Calculated properties

bare copper(111), reaction C4H9S* + NH3 → BuSH + NH2* at a full inhibitor layer of butanethiol (bound by BuSH → C4H9S* + ½ H2; 6.1 per nm²), slab cell with a surface area of 1.48 nm² / optB88-vdW//r2SCAN+rVV10 (remark: r2SCAN+rVV10 missed its lab check on layers' densities and losses; a higher saddle may lie on the way; other bonds change too) / largest barrier from a minimum on the path itself 1.08 eV